First-principles data

Formula; Case; Method; Remark; Result
hexafluoroacetylacetone (enol) adsorbed on W(110), with half a layer of O in threefold hollows (2×1); molecularly adsorbed at 0.88 per nm²; r2SCAN+rVV10; -; "net Bader charge on the adsorbate -1.16 e; work function change on adsorption -0.25 eV"
rutile TiO2:Sc (3 Sc_Ti + 1 Sc_i per 12 f.u.); most stable configuration found, cell and ions fully relaxed, P1 symmetry, ideal rutile axes (a ≤ b); DFT (LDA); "not checked against measurements; the rutile cell can't hold a distortion that may lower it; undoped rutile TiO2 comes out much too soft; includes local shifts around the defects"; "mean polar displacement of Ti along a 0.004 Å; mean polar displacement of Ti along b 0.024 Å; mean polar displacement of Ti along c 0.037 Å; ionic polarization from formal charges 8.7 μC/cm²"